DFT results

When tetragonal Cu3BeO4 [P4_2/mmc, no. 131] is calculated with DFT-HSE06, the site magnetic moment (max.) is 0.70 μ_B, the magnetization is 0.00 T and the FM stabilisation energy against the most favourable competing order is -10 meV per magnetic atom. When NiAs-type nickel sulphide is calculated with DFT-r2SCAN, the site magnetic moment (max.) is 1.21 μ_B, the magnetization is 0.00 T and the FM stabilisation energy against the most favourable competing order is -271 meV per magnetic atom. As measured, it has an ordered moment of 1.7 μB (hexagonal, for Ni, neutron diffraction). We ran r2SCAN+rVV10 on cubic Mn2NbSi [Fm-3m, no. 225] (remark: the magnetic order is undecided) and found that its site magnetic moment (max.) is 0.66 μ_B, its magnetization is 0.24 T and its unsigned degree of spin polarisation at E_F is 100 %. When hexagonal CuFeRh2O5 [P6_3/mmc, no. 194] is calculated with r2SCAN+U+rVV10 (remark: the magnetic order is undecided), the site magnetic moment (max.) is 3.66 μ_B and the magnetization is 0.00 T. We ran r2SCAN+U on tetragonal Mg2V5O8 [P4_2/mmc, no. 131] and found that its site magnetic moment (max.) is 1.99 μ_B, its magnetization is 0.00 T, its unsigned degree of spin polarisation at E_F is 0.00 % and its FM stabilisation energy against the most favourable competing order is -181 meV per magnetic atom. We ran DFT-r2SCAN on monoclinic Mg2InO4 [Cm, no. 8] (remark: the magnetic order is undecided) and found that its site magnetic moment (max.) is 0.09 μ_B and its unsigned degree of spin polarisation at E_F is 87 %. When tetragonal Ge2IrO6 [P4_2/mnm, no. 136] is calculated with DFT-r2SCAN (remark: the magnetic order is undecided), the site magnetic moment (max.) is 0.46 μ_B, the magnetization is 0.00 T and the FM stabilisation energy against the most favourable competing order is -1 meV per magnetic atom. When tetragonal HfNi2N [P4/nmm, no. 129] is calculated with DFT-r2SCAN (remark: the magnetic order is undecided), the site magnetic moment (max.) is 0.49 μ_B, the magnetization is 0.21 T, the unsigned degree of spin polarisation at E_F is 76 % and the FM stabilisation energy against the most favourable competing order is 3 meV per magnetic atom. We ran DFT-r2SCAN on rhombohedral MgV2S3 [R-3c, no. 167] and found that its site magnetic moment (max.) is 2.30 μ_B, its magnetization is 0.00 T and its FM stabilisation energy against the most favourable competing order is -207 meV per magnetic atom. We ran DFT-r2SCAN on rhombohedral U3N5 [R-3m, no. 166] and found that its site magnetic moment (max.) is 1.06 μ_B, its magnetization is 0.33 T, its unsigned degree of spin polarisation at E_F is 100 % and its FM stabilisation energy against the most favourable competing order is 63 meV per magnetic atom. When trigonal Mn7Al19 [P-3m1, no. 164] is calculated with DFT-r2SCAN, the site magnetic moment (max.) is 2.87 μ_B, the magnetization is 0.00 T, the unsigned degree of spin polarisation at E_F is 0.00 % and the FM stabilisation energy against the most favourable competing order is -15 meV per magnetic atom. We ran DFT-r2SCAN on orthorhombic Sr4CoFeN4 [Pnma, no. 62] and found that its site magnetic moment (max.) is 1.97 μ_B, its magnetization is 0.00 T and its FM stabilisation energy against the most favourable competing order is -250 meV per magnetic atom. We ran DFT-r2SCAN on orthorhombic Ba3Ti3H2O6 [Cmcm, no. 63] and found that its site magnetic moment (max.) is 0.64 μ_B, its magnetization is 0.00 T, its unsigned degree of spin polarisation at E_F is 0.00 % and its FM stabilisation energy against the most favourable competing order is -16 meV per magnetic atom. We ran DFT-r2SCAN on orthorhombic MnTiO4 [Pmn2_1, no. 31] and found that its site magnetic moment (max.) is 2.46 μ_B, its magnetization is 0.00 T and its FM stabilisation energy against the most favourable competing order is -30.3 meV per magnetic atom. We ran DFT-r2SCAN on monoclinic TiRuO4 [P2_1/c, no. 14] and found that its site magnetic moment (max.) is 0.50 μ_B, its magnetization is 0.00 T and its FM stabilisation energy against the most favourable competing order is -23 meV per magnetic atom. When orthorhombic CuGaCrO4 [Imma, no. 74] is calculated with r2SCAN+U, the site magnetic moment (max.) is 2.43 μ_B, the magnetization is 0.00 T and the FM stabilisation energy against the most favourable competing order is -27 meV per magnetic atom. When monoclinic Sr2SnC3 [C2/m, no. 12] is calculated with r2SCAN+rVV10 (remark: the magnetic order is undecided), the site magnetic moment (max.) is 0.06 μ_B, the magnetization is 0.02 T and the unsigned degree of spin polarisation at E_F is 4 %. When monoclinic SrNi3O6 [C2/m, no. 12] is calculated with r2SCAN+U, the site magnetic moment (max.) is 0.94 μ_B, the magnetization is 0.00 T and the FM stabilisation energy against the most favourable competing order is -4 meV per magnetic atom. When monoclinic Sc6Ge [P2_1, no. 4] is calculated with DFT-r2SCAN (remark: the magnetic order is undecided), the site magnetic moment (max.) is 0.48 μ_B, the magnetization is 0.17 T, the unsigned degree of spin polarisation at E_F is 4 % and the FM stabilisation energy against the most favourable competing order is 0.0 meV per magnetic atom. When CdFe2Te4 [I-4] is calculated with DFT-r2SCAN, the site magnetic moment (max.) is 3.43 μ_B, the magnetization is 0.00 T and the FM stabilisation energy against the most favourable competing order is -392 meV per magnetic atom. We ran DFT-r2SCAN on rhombohedral HfMo3O6 [R-3, no. 148] and found that its site magnetic moment (max.) is 0.69 μ_B and its FM stabilisation energy against the most favourable competing order is -48 meV per magnetic atom. We ran DFT-r2SCAN on orthorhombic BaTi4Cu2 [Cmcm, no. 63] (remark: the magnetic order is undecided) and found that its site magnetic moment (max.) is 0.33 μ_B, its magnetization is 0.06 T and its unsigned degree of spin polarisation at E_F is 10 %. When orthorhombic YNiNbO5 [Pbam, no. 55] is calculated with r2SCAN+U, the site magnetic moment (max.) is 1.66 μ_B, the magnetization is 0.00 T and the FM stabilisation energy against the most favourable competing order is -3 meV per magnetic atom. We ran r2SCANh on tetragonal CuOsO3 [I4_122, no. 98] and found that its site magnetic moment (max.) is 1.05 μ_B and its magnetization is 0.00 T.